one S atom on freestanding h-BN monolayer with a 4-atom nanopore (one N and its 3 nearest neighbours missing), at its landing site | r²SCAN+rVV10 (remark: bonds of the sheet break open) | size of the largest atomic moment that opposes the main one (in its PAW sphere): 0.51 μB | size of the largest atomic moment (in its PAW sphere): 0.54 μB